Computed values

r²SCAN+rVV10 predicts that a Pnma SnS (100)/F-43m GaP (110) junction has a work of separation per unit area of 0.418 J m⁻², a minimum interfacial distance of 2.31 angstrom and an interfacial dipole energy of -0.817 eV. r²SCAN with HSE06 band edges predicts that Na/CdZnTe2 (110) (remark: this method failed a lab check: a barrier's change between two contacts on one III–V crystal; this method failed a lab check: a barrier's change between two nitrides or other such compounds on Si or Ge) has a Schottky barrier height for electrons of 0.419 eV and a Schottky barrier height for holes of 1.06 eV. r²SCAN+rVV10 predicts that a Pm-3m RuAl (110)/Cmcm LaRh (010) junction has a work of separation per unit area of 2.74 J m⁻², a minimum interfacial distance of 2.44 angstrom and a work function of RuAl minus that of LaRh of 1.97 eV. r²SCAN+rVV10 gives I41/a BaWO4(001) on Pm-3m PbTiO3(100) a work of separation per unit area of 1.16 J m⁻², a minimum interfacial distance of 2.17 angstrom and an interfacial dipole energy of -0.474 eV. r²SCAN+rVV10 predicts that Bi2Se3 (2L) has an interlayer normal stiffness of 39.1 GPa/nm, an interlayer shear force constant per unit area of 17.7 GPa/nm and a vertical separation Δz from the lower layer's top atom to the upper layer's bottom atom of 2.81 angstrom. r²SCAN+rVV10 predicts that PbI2 on WSe2 has an interlayer binding energy per unit area of 11.8 meV Å⁻², an interlayer distance d of 3.66 angstrom and an interface dipole potential step of -0.0453 eV. r²SCAN+rVV10 gives a Fm-3m Au (110)/Pmc2_1 ScAlN2 (010) [wurtzite (10-10)] junction, coincidence cell 3 a minimum interfacial distance of 2.18 angstrom and an interfacial dipole energy of 2.03 eV. r²SCAN+rVV10 with HSE06 band edges predicts that P-3m1 ZrSe2 (0001) grown on P-4m2 AlGaAs2 (112) [zincblende (110)] has a valence-band offset (ZrSe2 minus AlGaAs2) of -0.318 eV and a conduction-band offset (ZrSe2 minus AlGaAs2) of -1.22 eV. r²SCAN+rVV10 gives a Fm-3m CdO (100)/I-4 Cu2ZnSnS4 (001) junction a work of separation per unit area of 1.02 J m⁻², a minimum interfacial distance of 1.91 angstrom and an interfacial dipole energy of -0.539 eV. r²SCAN+rVV10 gives a Fm-3m Co2FeAl (111)/P-3m1 CaO2H2 (0001) junction a minimum interfacial distance of 1.60 angstrom and an interfacial dipole energy of 2.42 eV. r²SCAN+rVV10 with HSE06 band edges gives P63/mmc Ti(10-11) on I-42m Cu2ZnSiTe4(103) (remark: this method failed a lab check: a barrier's change between two metals on one substrate) a Schottky barrier height for electrons of 0.655 eV and a Schottky barrier height for holes of 0.224 eV. r²SCAN+rVV10 predicts that the (1 1 2) Cu3SiTe4 surface [#121] has a specific surface energy of 0.6 J m⁻². HSE06 + SOC gives Al0.4375Ga0.5625As0.3125Sb0.6875/In0.5625Al0.1875Ga0.25As0.625Sb0.375 on GaSb(001) a conduction-band offset (In0.5625Al0.1875Ga0.25As0.625Sb0.375 minus Al0.4375Ga0.5625As0.3125Sb0.6875) of -0.546 eV, a valence-band offset (Al0.4375Ga0.5625As0.3125Sb0.6875 minus In0.5625Al0.1875Ga0.25As0.625Sb0.375) of 0.131 eV, a theoretical band gap E_g of Al0.4375Ga0.5625As0.3125Sb0.6875 of 0.940 eV and a theoretical band gap E_g of In0.5625Al0.1875Ga0.25As0.625Sb0.375 of 0.524 eV. r²SCAN+rVV10 with HSE06 band edges predicts that R-3 MgTiO3 (01-12) grown on P2_1/m HfSe3 (001) has a valence-band offset (MgTiO3 minus HfSe3) of -1.59 eV and a conduction-band offset (MgTiO3 minus HfSe3) of 2.85 eV. r²SCAN+rVV10 with HSE06 band edges predicts that P2_1/c LaTaO4 (001) grown on Fd-3m Si (100), coincidence cell 4 has a valence-band offset (LaTaO4 minus Si) of -3.58 eV and a conduction-band offset (LaTaO4 minus Si) of 0.298 eV. r²SCAN+rVV10 gives a Fm-3m Pt (111)/P4_2/mnm MoO2 (101) junction a work of separation per unit area of 2.56 J m⁻² and a minimum interfacial distance of 2.17 angstrom. HSE06 + SOC predicts that the Ge/SiGe (56.25% Ge) heterojunction on Si(001) has a conduction-band offset (Si0.4375Ge0.5625 minus Ge) of -0.195 eV, a valence-band offset (Ge minus Si0.4375Ge0.5625) of 0.473 eV, a theoretical band gap E_g of Ge of 0.455 eV and a theoretical band gap E_g of Si0.4375Ge0.5625 of 0.733 eV. r²SCAN+rVV10 gives Pa-3 PdAs2(100) on I4/mmm K2UO4(001) (remark: this method failed a lab check: work of separation) a work of separation per unit area of 0.402 J m⁻². r²SCAN+rVV10 predicts that an I4_1md NbAs (101)/Pnma LaYO3 (001) junction has a minimum interfacial distance of 2.00 angstrom and an interfacial dipole energy of 1.88 eV. r²SCAN+rVV10 predicts that YOI on phosphorene has an interlayer binding energy per unit area of 13.7 meV Å⁻², an interlayer distance d of 3.71 angstrom and an interface dipole potential step of -0.116 eV. r²SCAN+rVV10 with HSE06 band edges predicts that a Pm-3m TiRu (100) contact to 4H SiC (10-10) (remark: this method failed a lab check: a barrier's change between two metals on one substrate) has a Schottky barrier height for electrons of 1.55 eV and a Schottky barrier height for holes of 1.59 eV. r²SCAN+rVV10 predicts that a P6_3/mmc Hf3Al3C5 (0001)/P6_3/mmc Zr (0001) junction has a work of separation per unit area of 4.24 J m⁻², a minimum interfacial distance of 2.97 angstrom and a work function of Hf3Al3C5 minus that of Zr of -0.612 eV. HSE06 with r²SCAN's spin-orbit shift gives LaOBr on Mo0.75W0.25Te2 a theoretical band gap E_g of Mo0.75W0.25Te2 of 1.33 eV and a theoretical band gap E_g of LaOBr of 5.54 eV. r²SCAN+rVV10 predicts that Pnnm FeSe2(001) on P212121 BaSiO3(001) has a work of separation per unit area of 0.987 J m⁻², a minimum interfacial distance of 2.03 angstrom and an interfacial dipole energy of 2.43 eV. r²SCAN+rVV10 predicts that a P6/mmm SrAg5 (0001)/Fm-3m CoSi2 (111) junction, coincidence cell 2 has a work of separation per unit area of 2.19 J m⁻², a minimum interfacial distance of 2.39 angstrom and a work function of SrAg5 minus that of CoSi2 of -1.48 eV. HSE06 hybrid DFT predicts that Sn4GeTe4Se [#160] has a theoretical minimum direct band gap of 0.45 eV and a bandgap calculated with spin–orbit coupling (SOC) of 0.17 eV. HSE06 with r²SCAN's spin-orbit shift gives WSi2N4/SnS bilayer a theoretical band gap E_g of SnS of 2.13 eV and a theoretical band gap E_g of WSi2N4 of 2.73 eV. r²SCAN with HSE06 band edges gives In on Si(110) a Schottky barrier height for electrons of 0.710 eV and a Schottky barrier height for holes of 0.409 eV. In experiments on In on Si, the Schottky barrier for electrons is 0.66 eV (n-type Si, electrochemically deposited polycrystalline metal, I-V). r²SCAN+rVV10 with HSE06 band edges predicts that a P6_3/mmc Mg (10-10) contact to I222 Ag2BaSnS4 (010) (remark: this method failed a lab check: a barrier's change between two metals on one substrate) has a Schottky barrier height for electrons of 0.721 eV and a Schottky barrier height for holes of 0.600 eV. r²SCAN+rVV10 predicts that P21/m NbSe3(001) on Fm-3m Cu(100), fit 4 has a work of separation per unit area of 1.51 J m⁻², a minimum interfacial distance of 2.34 angstrom and a work function of NbSe3 minus that of Cu of 0.718 eV. r²SCAN+rVV10 predicts that a Fm-3m NbN (100)/R3m GeTe (11-20) junction (remark: this method failed a lab check: work of separation) has a work of separation per unit area of 1.02 J m⁻². r²SCAN with HSE06 band edges predicts that Co3Fe on amorphous ZrO2 (remark: a learned potential made the glass; doubtful) has a Schottky barrier height for holes of 3.62 eV.